Simulation summary

compound  system  theory  remark  result
amorphous HfO2 with 6.7 OH per nm²  dicarbonyl(cyclopentadienyl)cobalt adsorbed, 1.19 nm² cell  r2SCAN+rVV10  one patch of a glass that a learned potential made  change in the cell's dipole moment on adsorption (positive if its positive end points outward) 0.24 e Å; zero-point correction to the adsorption energy 0.04 eV; harmonic entropy of adsorption (250 °C, 1 bar) -189 J/(mol K)
W(110) (clean surface)  reaction [C2H6N]* + Hf(MeCp)2Me2 → Me* + [C2H6N]Hf(MeCp)2Me (Hf(MeCp)2Me2 = dimethylbis(methylcyclopentadienyl)hafnium) at a full inhibitor layer of bis(dimethylamino)dimethylsilane (bound by SiMe2(NMe2)2 → SiC4H12N* + C2H6N*; 1.3 per nm²), A = 1.48 nm², P = 10 Pa  transition-state theory on optB88-vdW//r2SCAN+rVV10  not checked against measurements; from a constrained structure, not a true saddle; with estimated vibrations  log10 of the rate constant of the reaction from the adsorbed state in s⁻¹ (250 °C) -15.4
Ru(0001) (clean surface)  reaction CCTBA → C12H9Co2O6* + H* (by C-H scission; CCTBA = dicobalt hexacarbonyl tert-butylacetylene) at a full inhibitor layer of butanethiol (bound by BuSH → C4H9S* + ½ H2; 5.7 per nm²), less one molecule per cell,, 1.57 nm² surface unit cell  r2SCAN+rVV10  -  reacting C-H distance at the transition state 1.70 Å; reacting H-Ru distance at the transition state 1.68 Å; reacting C-Ru distance at the transition state 2.47 Å
amorphous SiO2 with 4.1 OH/nm²  reaction O-[C3H9Si]* + NiCp2 → O-Ni(C5H5)* + [C3H9Si]C5H5 (NiCp2 = bis(cyclopentadienyl)nickel) at a full inhibitor layer of (dimethylamino)trimethylsilane (bound by SiMe3(NMe2) + H* → SiC3H9* + C2H7N; 2.8 per nm²), less one molecule per cell,, A = 1.45 nm², P = 10 Pa  transition-state theory on rev-vdW-DF2//r2SCAN+rVV10  not checked against measurements; a higher saddle may lie on the way; an unconfirmed saddle; includes a rearrangement of the surface; one patch of a glass that a learned potential made; the slab has a lower form; with estimated vibrations  log10 of the net rate per site in s⁻¹, ignoring competing reactions (150 °C) -34.5; log10 of the net rate per site in s⁻¹, ignoring competing reactions (250 °C) -28.0; log10 of the net rate per site in s⁻¹, ignoring competing reactions (350 °C) -23.6
bare TiN(100)  (cyclopentadienyl)indium adsorbed on a full inhibitor layer of butanethiol (bound by BuSH → C4H9S* + ½ H2; 5.6 per nm²), 1.78 nm² cell, gas at 10 Pa  transition-state theory on r2SCAN+rVV10  not checked against measurements; the reference layer relaxed to a lower form; with estimated vibrations  log10 of the equilibrium fractional coverage by the intact molecule, ignoring reactions (250 °C) -10.4
bare Cu(111)  HfCl4 adsorbed on a full inhibitor layer of butylsilane (bound by SiH3(nBu) → SiC4H11* + ½ H2; 6.1 per nm²), 1.48 nm² cell  r2SCAN+rVV10  -  shortest distance from the molecule's Hf to an inhibitor's H 2.88 Å; height of the precursor's Hf above the undisturbed layer's top heavy atom 3.7 Å; net Bader charge of the adsorbed molecule 0.00 e
NH2/NH-terminated amorphous Si3N4 (4.3 NH2/nm², 4.3 NH/nm²)  reaction N-H* + APTES → N-Si(OEt)2(C3H8N)* + EtOH (APTES = (3-aminopropyl)triethoxysilane), 1.16 nm² surface unit cell  r2SCAN+rVV10  this method missed its lab check on barriers; a higher saddle may lie on the way; an unconfirmed saddle; its edge-sharing tetrahedra may be unusually reactive; one patch of a glass that a learned potential made; the slab has a lower form  transition-state energy (relative to the separated reactants) 0.21 eV